{"formula": "orthorhombic Nb3Al5", "sg": "Pmmm, #47", "xc": "LAK", "average DOS within approximately ±0.2 eV of the Fermi level [states/eV per atom]": 0.468}
{"formula": "trigonal ordered Mg0.5Cd0.5", "sg": "P3m1, #156", "case": "+4.5% biaxial strain in the (0001) plane", "xc": "MS2", "remark": "doubtful: the k-mesh, or the interpolation on it, may be too coarse", "average DOS within approximately ±0.2 eV of the Fermi level [states/eV per atom]": 0.398}